DFT results

When Nd4O4Se3 (Amm2) is calculated with r2SCAN+rVV10, the bulk modulus K is 91 GPa.

We ran r²SCAN on TaMn3Pt12 (P4/mmm) and found that its theoretical Eg is 0.00 eV.

We ran HSE on CaTi2SnO6 (Amm2) and found that its theoretical direct band gap is 2.87 eV.

When a (11-1)-oriented surface of Ca2FeN2 (C2/m) is calculated with r²SCAN, the surface energy is 1.03 J m⁻².

When LaNiP (P63/mmc) is calculated with r²SCAN, the bulk modulus K is 113 GPa.

When the (110) surface of L12 Pd3Au (Pm-3m) is calculated with RPBE, the workfunction is 4.79 eV.

We ran r²SCAN on the B interstitial (B(i)) in NiGe64 (R-3m) and found that its V(host + one B atom) − V(host) is 18.3 Å³ and its M_tot(host cell + one B atom) − M_tot(host cell) is 0.89 μB.

We ran r²SCAN on HfTaB3 (Cmcm) and found that its cell volume per atom is 10.4 Å³ per atom.

We ran HSE on CaPd2AsP (I4/mmm) and found that its theoretical Eg is 0.00 eV.

When a (11-20)-oriented surface of Ta2Fe3Ga (P63/mmc) is calculated with RPBE, the Ead of H using RPBE is -0.64 eV, the CH3 adsorption energy (RPBE) is 0.23 eV and the ΔE(*H) − ΔE(*CH3) (GGA-RPBE) is -0.87 eV.

We ran r²SCAN on Sr16LaY7Ta8O48 (I4/m) and found that its net magnetic moment μ is 0.00 Bohr magnetons per atom.

When ZrSnO3 (R-3) is calculated with G0W0 with spin-orbit coupling, the theoretical Eg is 3.52 eV.

We ran r²SCAN on a (101)-oriented surface of Hf2Ga (I4/mcm) and found that its workfunction is 3.72 eV.

When Sr3In2P4 (Pnnm) is calculated with r²SCAN, the bulk modulus K is 46 GPa.

We ran r2SCAN+rVV10 on a (111)-oriented surface of OsGa3 (P42/mnm) and found that its surface energy is 1.64 J m⁻².

When a (11-21)-oriented surface of TmPtIn (P-62m) (slab: large) is calculated with RPBE, the Ead of H using RPBE is -0.326 eV.

When Y3Au4Si4 (Immm) is calculated with r²SCAN, the average energy of a set of vacancies is 1.33 eV.

When MnGa7Si8O28 (P1) is calculated with r²SCAN (remark: the magnetic order is undecided), the maximum on-site magnetic moment is 3.16 μB, the μ0M is 0.10 T and the energy advantage of parallel spin alignment over the best alternative arrangement is 0.0 meV per magnetic atom.

When Cu2Al2Se3S (C2) is calculated with HSEsol, the cell volume per atom is 20.4 Å³ per atom.

When 1T-titanium ditelluride (P-3m1) is calculated with r2SCAN+D4, the E_exfol is 17.9 meV/Å² and the exfoliation energy per unit area without the van der Waals term is 6.12 meV/Å².

We ran r²SCAN on a (100)-oriented surface of Y3BiS6 (P21/m) and found that its surface energy is 0.46 J m⁻².

When Cu3AlSe4 (I-42m) is calculated with r²SCAN, the net magnetic moment μ is 0.00 Bohr magnetons per atom.

When a (10-12)-oriented surface of Mg4Nb2O9 (P-3c1) is calculated with r²SCAN, the surface energy is 1.24 J m⁻².

When KMgCl3 (potassium magnesium chloride) (Pnma) is calculated with evGW0, the theoretical Eg is 8.65 eV.

We ran r²SCAN on HoMn6Ge6 (P6/mmm) (remark: 4f moments left out) and found that its net magnetic moment μ is 0.00 Bohr magnetons per atom.

We ran r2SCAN+U on BaSr23Ni24O72 (Cm) and found that its formation energy from the elements is -1.87 eV per atom.

When Ag4Hg3Sn2Se9 (P1) is calculated with r²SCAN, the ionisation energy of a hydrogen-like donor is 5.0 meV, the effective donor Bohr radius aD is 80.9 Å and the static relative permittivity εr screening a point charge is 17.9.

When Ca7SnV8O16 (C2) is calculated with HSE, the theoretical Eg is 2.76 eV.

We ran an optimally tuned hybrid with spin-orbit coupling on Ba2(O2)F2 (C2/m) and found that its theoretical Eg is 6.73 eV.

When RhAsSe (P213) is calculated with r2SCANh, the formation energy from the elements is -0.75 eV per atom.

We ran r2SCAN+rVV10 on BiSnO2Br (Cmcm) and found that its net magnetic moment μ is 0.00 Bohr magnetons per atom.

We ran r²SCAN on Pb2O3 (lead sesquioxide) (P21/c) and found that its theoretical density is 9.82 g/cc, its E_compound − E_competing phases is 9 meV atom⁻¹ and its cohesive energy is 3.93 eV per atom. As measured, it has a density of 10.05 g/cm³ (298 K).